NaLi2Ca6N3Se3 (C2/m) was studied in r²SCAN+D4 (remark: doubtful: it includes the strain energy of another functional's geometry), where its excess enthalpy over a mechanical mixture of P4/mmm LiCa<sub>2</sub>NSe and P4/mmm NaCa<sub>2</sub>NSe equals -1.975 meV per atom.